First-principles data

compound	space group	theory	result
monoclinic Ba1 Bi1 Rh2 Sb1	No. 11	DFT (r2SCAN)	EFG Vzz (Ba) 2.66 ×10²¹ V/m²; quadrupole asymmetry parameter for barium 0.45; Ba quadrupolar coupling magnitude 15.2 MHz; position of the highest-frequency peak in the barium NQR spectrum 7.83 MHz; EFG Vzz (Bi) -41.8 ×10²¹ V/m²; quadrupole asymmetry parameter for bismuth 0.04
Zr4Mo3	P6/mmm	DFT (r2SCAN)	EFG Vzz (Mo) -7.03 ×10²¹ V/m²; quadrupole asymmetry parameter for molybdenum 0.20; Mo quadrupolar coupling magnitude 3.74 MHz; position of the highest-frequency peak in the molybdenum NQR spectrum 1.11 MHz
cubic Ag3 O4 Sr1	No. 223	DFT (r2SCAN)	EFG Vzz (Ag) 10.8 ×10²¹ V/m²; quadrupole asymmetry parameter for silver 0.00; EFG Vzz (Sr) 0.00 ×10²¹ V/m²; EFG Vzz (O) -12.9 ×10²¹ V/m²; quadrupole asymmetry parameter for oxygen 0.00; O quadrupolar coupling magnitude 8.01 MHz
Pd8CuGa2	Immm	DFT (r2SCAN)	EFG Vzz (Cu) 1.63 ×10²¹ V/m²; quadrupole asymmetry parameter for copper 0.15; Cu quadrupolar coupling magnitude 8.69 MHz; position of the highest-frequency peak in the copper NQR spectrum 4.36 MHz; EFG Vzz (Ga) -1.16 ×10²¹ V/m²; quadrupole asymmetry parameter for gallium 0.76
trigonal F6 Sn2 V1	No. 164	r2SCAN+U	EFG Vzz (F) 10.2 ×10²¹ V/m²; quadrupole asymmetry parameter for fluorine 0.25
tetragonal Ag2 Rh1 Y1	No. 139	DFT (r2SCAN)	EFG Vzz (Y) 0.34 ×10²¹ V/m²; quadrupole asymmetry parameter for yttrium 0.00; EFG Vzz (Rh) -15.8 ×10²¹ V/m²; quadrupole asymmetry parameter for rhodium 0.00; EFG Vzz (Ag) 1.59 ×10²¹ V/m²; quadrupole asymmetry parameter for silver 0.00
tetragonal Ag2 Al1 Se4 Tl1	No. 82	r2SCAN+rVV10	EFG Vzz (Tl) -2.64 ×10²¹ V/m²; quadrupole asymmetry parameter for thallium 0.00; EFG Vzz (Al) 0.24 ×10²¹ V/m²; quadrupole asymmetry parameter for aluminum 0.00; Al quadrupolar coupling magnitude 0.862 MHz; position of the highest-frequency peak in the aluminum NQR spectrum 0.259 MHz
orthorhombic Br1 Ga1 Po1	No. 58	r2SCAN+rVV10	EFG Vzz (Ga) -1.67 ×10²¹ V/m²; quadrupole asymmetry parameter for gallium 0.11; Ga quadrupolar coupling magnitude 6.92 MHz; position of the highest-frequency peak in the gallium NQR spectrum 3.47 MHz; EFG Vzz (Po) -30.3 ×10²¹ V/m²; quadrupole asymmetry parameter for polonium 0.28
orthorhombic Al1 Hf2 Rh2	No. 71	DFT (r2SCAN)	EFG Vzz (Al) 4.42 ×10²¹ V/m²; quadrupole asymmetry parameter for aluminum 0.74; Al quadrupolar coupling magnitude 15.7 MHz; position of the highest-frequency peak in the aluminum NQR spectrum 4.33 MHz
tetragonal B2 Ru5 Ti1 Zr2	No. 127	DFT (r2SCAN)	EFG Vzz (Zr) 6.25 ×10²¹ V/m²; quadrupole asymmetry parameter for zirconium 0.43; Zr quadrupolar coupling magnitude 26.6 MHz; position of the highest-frequency peak in the zirconium NQR spectrum 7.72 MHz; EFG Vzz (Ti) -0.75 ×10²¹ V/m²; quadrupole asymmetry parameter for titanium 0.00
H-LiTa₃O₈	No. 51	DFT (r2SCAN)	EFG Vzz (Li) 0.16 ×10²¹ V/m²; quadrupole asymmetry parameter for lithium 0.92; Li quadrupolar coupling magnitude 0.155 MHz; position of the highest-frequency peak in the lithium NQR spectrum 0.088 MHz
cubic Al3 Fe1 La1	No. 221	DFT (r2SCAN)	EFG Vzz (Al) -4.93 ×10²¹ V/m²; quadrupole asymmetry parameter for aluminum 0.00; Al quadrupolar coupling magnitude 17.5 MHz; position of the highest-frequency peak in the aluminum NQR spectrum 5.24 MHz